Simulation summary

Calculations on V$_{5}$Ga [Cmmm, orthorhombic] (at the lattice parameters of V$_{5}$Si) with PET-OMat-S (machine-learned potential) (remark: without LO-TO splitting) yield an ω$_{max}$(Γ) of 347 cm⁻¹.
With r2SCAN+D4, we obtain for ordered Al$_{0.8}$Ga$_{0.2}$N [Immm, orthorhombic] ((001)-plane biaxial strain: -1.2%) an energy relative to the unstrained structure of 5.432 meV atom⁻¹ and a mean in-plane stress (negative in compression) of -8.816 GPa.
With BLYP, we obtain for NiAuCu$_{2}$ [R3m, rhombohedral] a total magnetic moment per atom of 0.05 μB/atom.
With PET-OMat-S+D3(BJ) (machine-learned potential), we obtain for AgHS [Aem2, orthorhombic] ((100)-plane biaxial strain: -1.5%) (remark: without LO-TO splitting) an ω$_{max}$(Γ) of 2358 cm⁻¹.
With PBEsol, we obtain for V$_{9}$Ti$_{2}$Re [Cmmm, orthorhombic] ((010)-plane biaxial strain: +1%) a density of states within about 0.4 eV of the Fermi energy of 1.483 states/eV per atom, an energy relative to the unstrained structure of 1.957 meV atom⁻¹ and a mean in-plane stress (negative in compression) of 1.863 GPa.
With PBEsol, we obtain for KRbCdZn$_{2}$Se$_{4}$ [Cm, monoclinic] a Debye temperature derived from elastic moduli of 187.2 K.
Calculations on CsRbLi2Sn2S4 [Cm] with r²SCAN yield a static k value of 10.6.
With HSEsol, we obtain for Y$_{2}$HfIn$_{2}$ [Immm, orthorhombic] a density of states within about 0.2 eV of the Fermi energy of 0.896 states/eV per atom.